A neutral Sb-on-Te antisite (6-fold site) in Sb2Te3 (R-3m) (35-atom cell, Te-rich) was studied in MACE-MPA-0+D3(BJ) (machine-learned potential), where its formation energy equals 1.01 eV.